First-principles data

We ran TM on Fe4Mn3 (space group #12) (remark: doubtful: it includes the strain energy of another functional's geometry) and found that its E_form is 0.09 eV per atom.

We ran rev-vdW-DF2 on ZrHfS3Te (space group #6) and found that its E_form is -1.49 eV per atom.

When Ca2GaAl2 (space group C2/m) is calculated with LDA (remark: doubtful: it includes the strain energy of another functional's geometry), the E_form is -0.37 eV per atom.

When AgAuZr2 (space group #123) is calculated with PET-OMat-S (machine-learned potential), the E_form is -0.27 eV per atom.

When Cr4Ga (space group I4/m) is calculated with SevenNet-l3i5 (machine-learned potential), the E_form is -0.04 eV per atom.

When Zn4Rh6SrBa (space group #191) is calculated with PET-OMat-S (machine-learned potential), the E_form is -0.31 eV per atom.

We ran HSE on CoIrMo2 (space group #123) (remark: doubtful: it includes the strain energy of another functional's geometry) and found that its E_form is 0.09 eV per atom.

We ran BEEF-vdW on Au4Cd4Ti3Zr5 (space group #6) (remark: doubtful: it includes the strain energy of another functional's geometry) and found that its E_form is -0.20 eV per atom.

When Mg6AgAl (space group I4/mmm) is calculated with SG4 (remark: doubtful: it includes the strain energy of another functional's geometry), the E_form is -0.03 eV per atom.

We ran MACE-MPA-0 (machine-learned potential) on CrMo2VN4 (space group #187) and found that its E_form is -0.56 eV per atom.

We ran r²SCAN on AgSeF5 (space group #9) and found that its E_form is -1.61 eV per atom.

We ran r²SCAN on ZnPtZr (space group #189) and found that its E_form is -0.90 eV per atom.

When Ga5AlPAs2Sb3 (space group #8) is calculated with MACE-MPA-0 (machine-learned potential), the E_form is -0.25 eV per atom.

When CuLi4Ni7 (space group #6) is calculated with HSE (remark: doubtful: it includes the strain energy of another functional's geometry), the E_form is -0.03 eV per atom.

We ran BEEF-vdW on Ga8Pt6Ge (space group #148) (remark: doubtful: it includes the strain energy of another functional's geometry) and found that its E_form is -0.49 eV per atom.

When Zn2Ag2Sr (space group #129) is calculated with PET-OMat-S (machine-learned potential), the E_form is -0.23 eV per atom.

We ran PBEsol+D3(BJ) on Ga2Al2SbP3 (space group Pm) (remark: doubtful: it includes the strain energy of another functional's geometry) and found that its E_form is -0.29 eV per atom.

When CaV3O8 (space group C2/m) is calculated with HSE (remark: doubtful: it includes the strain energy of another functional's geometry), the E_form is -2.65 eV per atom.

We ran r2SCAN+rVV10+SOC on AgRb5As2 (space group #166) and found that its E_form is -0.45 eV per atom.

We ran GGA-PBEsol on GaCo3Ti2 (space group #164) and found that its E_form is -0.51 eV per atom.

We ran HSE on GaAlFe2La4C2 (space group #139) (remark: doubtful) and found that its E_form is -0.23 eV per atom.

We ran HSE on BaZnIn (space group C2/m) (remark: doubtful: it includes the strain energy of another functional's geometry) and found that its E_form is -0.35 eV per atom.

We ran LDA on Zn3CdS4 (space group #31) and found that its E_form is -0.77 eV per atom.

We ran LDA on Ni2RhSc3 (space group #123) (remark: doubtful: it includes the strain energy of another functional's geometry) and found that its E_form is -0.67 eV per atom.